{"formula": "monoclinic Mo₂SiSe₂S₄", "sg": "C2/m", "xc": "r²SCAN+rVV10", "κL along a at 300 K (BTE, r2SCAN) [W/m·K]": 2.28, "b-axis lattice thermal conductivity at 300 K from the Boltzmann transport equation with r2SCAN [W/m·K]": 50.38, "lattice thermal conductivity κL in the c direction at 300 K from the phonon BTE with the r2SCAN functional [W/m·K]": 42.68, "phonon MFP at 50% of cumulative κL at 300 K from the Boltzmann transport equation with r2SCAN [nm]": 101.5, "directionally averaged lattice thermal conductivity κl at 300 K for a monoisotopic composition (Peierls–Boltzmann equation, r2SCAN) [W/m·K]": 34.36, "four-phonon (4ph) share of scattering among the phonons responsible for heat transport at 300 K from the Peierls–Boltzmann equation in r2SCAN [%]": 2.0}